DFT results

crystal  space group  case  theory  result
InCl  Cmcm  (001) biaxial strain, ε = +1.5%  GGA-PBEsol  theoretical minimum direct band gap 1.095 eV
H5NCl2  Imm2  at 4 GPa  DD-r2SCANH  theoretical bandgap 9.4 eV